BaSrMgSi2O7 (space group P21); LDA (remark: doubtful: it includes the strain energy of another functional's geometry); ΔE_mix vs. P-421m Ba2MgSi2O7 and P-421m Sr2MgSi2O7: 1.271 meV atom⁻¹